FeRhO3 (R3m) / r²SCAN+U / energy lowering from the trial's own spin structure to the most stable one found, whether collinear or non-collinear: 18.0 meV per magnetic atom / non-collinear energy gain ΔE at fixed cell and atomic positions: 23.1 meV per magnetic atom / ∠(Si, Sj) for the closest spins that are neither parallel nor antiparallel: 120 deg / stabilisation energy of non-collinear magnetic order with respect to the lowest-energy collinear order: 18.0 meV per magnetic atom / stabilisation energy of non-coplanar magnetic order with respect to the lowest-energy planar or collinear order: 0.0 meV per magnetic atom / energy gain of the most stable spin configuration, collinear or otherwise, over ferromagnetic alignment: 283 meV per magnetic atom